Q: What does PBE0 give for Cd3HgSe4 (Pm, monoclinic) ((100) biaxial strain, ε = -2.4%)?
A: The calculated band-gap energy is 1.7 eV.

Q: What does HSE06 give for Li2MnGeSe4 (I-42m) (spins parallel)?
A: The calculated band-gap energy is 2.0 eV.

Task: estimate the rVV10 result for C6H10F6N2Si (P2/c, monoclinic) (under 4 GPa).
Answer: calculated band-gap energy 4.0 eV

Task: estimate the HSE06 result for CuInSn (F-43m, cubic).
Answer: calculated band-gap energy 0.0 eV